Simulation summary

compound, space group, method, result, measured
La5MgPtCu, "Amm2, No. 38", GGA-PBE, mass per unit volume 6.84 g cm⁻³; signed distance to the hull of all other phases (positive above) 53 meV per atom; E_coh per atom 4.31 eV/atom; Fermi-level density of states 1.26 per eV per atom, -
NaRa4, "I4/m, No. 87", r²SCAN, mass per unit volume 4.50 g cm⁻³; E_coh per atom 1.35 eV/atom, -
HfAl5, "Cmmm, No. 65", r²SCAN, mass per unit volume 5.20 g cm⁻³; signed distance to the hull of all other phases (positive above) 76 meV per atom; E_coh per atom 4.27 eV/atom; Fermi-level density of states 0.55 per eV per atom, -
Tl4BS3I, Cm, r²SCAN, mass per unit volume 6.29 g cm⁻³; E_coh per atom 3.26 eV/atom, -
LiCaSb, "P6_3/mmc, No. 194", r²SCAN, mass per unit volume 3.77 g cm⁻³; E_coh per atom 3.15 eV/atom, -
Nb2O4IBr, "Pm, No. 6", r²SCAN+rVV10, mass per unit volume 5.18 g cm⁻³; signed distance to the hull of all other phases (positive above) 1 meV per atom; E_coh per atom 5.79 eV/atom, -
Zn2AlPS2, "R3m, No. 160", GGA-PBE, mass per unit volume 3.43 g cm⁻³; signed distance to the hull of all other phases (positive above) 3 meV per atom; E_coh per atom 3.30 eV/atom, -
Li7Cu5Ta4O16, "P2, No. 3", r²SCAN, mass per unit volume 6.52 g cm⁻³; E_coh per atom 5.58 eV/atom, -
titanium monotelluride (TiTe), "P-6m2, No. 187", rev-vdW-DF2, mass per unit volume 6.93 g cm⁻³; signed distance to the hull of all other phases (positive above) 59 meV per atom; Fermi-level density of states 0.26 per eV per atom, -
ZnGa2TiN4, "I-42m, No. 121", r²SCAN, mass per unit volume 5.49 g cm⁻³; signed distance to the hull of all other phases (positive above) 41 meV per atom; E_coh per atom 4.69 eV/atom, -
BaMgBi2, "I4/mmm, No. 139", r²SCAN+rVV10, mass per unit volume 7.08 g cm⁻³; signed distance to the hull of all other phases (positive above) -15 meV per atom; E_coh per atom 3.10 eV/atom; Fermi-level density of states 0.18 per eV per atom, -
KTl4S2I, "I4/mcm, No. 140", r²SCAN+rVV10, mass per unit volume 7.17 g cm⁻³; E_coh per atom 2.94 eV/atom, -
TeIBr, P21/m, r²SCAN, mass per unit volume 5.11 g cm⁻³; signed distance to the hull of all other phases (positive above) 69 meV per atom; E_coh per atom 1.78 eV/atom, -
CsGaS2-mC16, "C2/c, No. 15", r²SCAN+rVV10, mass per unit volume 3.67 g cm⁻³; E_coh per atom 3.75 eV/atom, -
Nb4BAs3, "R3m, No. 160", r²SCAN, mass per unit volume 7.76 g cm⁻³; signed distance to the hull of all other phases (positive above) 30 meV per atom; Fermi-level density of states 0.28 per eV per atom, -
Ba8Pt3As, "P-3m1, No. 164", r²SCAN, mass per unit volume 5.06 g cm⁻³; signed distance to the hull of all other phases (positive above) 51 meV per atom; E_coh per atom 3.80 eV/atom; Fermi-level density of states 0.68 per eV per atom, -
Nb5B8Cl2, P-3m1, r²SCAN+rVV10, mass per unit volume 6.15 g cm⁻³; E_coh per atom 6.69 eV/atom; Fermi-level density of states 0.32 per eV per atom, -
Na2NiIrH6, "Fm-3m, No. 225", r²SCAN, mass per unit volume 5.95 g cm⁻³; E_coh per atom 3.07 eV/atom; Fermi-level density of states 0.129 per eV per atom, -
NaHfF5, "C2/c, No. 15", r²SCAN, mass per unit volume 4.30 g cm⁻³; signed distance to the hull of all other phases (positive above) 79 meV per atom; E_coh per atom 5.43 eV/atom, -
Rb2AgPdI5, "P4/mmm, No. 123", r²SCAN+rVV10, mass per unit volume 4.74 g cm⁻³; signed distance to the hull of all other phases (positive above) 58 meV per atom; E_coh per atom 2.70 eV/atom, -
orthorhombic arsenic pentoxide, -, r²SCAN, mass per unit volume 4.45 g cm⁻³; signed distance to the hull of all other phases (positive above) -144 meV per atom; E_coh per atom 4.06 eV/atom, cohesive energy 4.32 eV per atom; As2O5 (phase not stated): density 4.32 g/cm³ (described as amorphous powder)
TlSbSe2, P21/m, r²SCAN+rVV10, mass per unit volume 7.15 g cm⁻³; signed distance to the hull of all other phases (positive above) 7 meV per atom; E_coh per atom 3.02 eV/atom, -
KYI3, "P6_322, No. 182", r²SCAN, mass per unit volume 3.70 g cm⁻³; signed distance to the hull of all other phases (positive above) 58 meV per atom; E_coh per atom 3.27 eV/atom; Fermi-level density of states 0.35 per eV per atom, -
KNaSO4, "P3m1, No. 156", r²SCAN, mass per unit volume 2.72 g cm⁻³; signed distance to the hull of all other phases (positive above) 14 meV per atom; E_coh per atom 4.32 eV/atom, -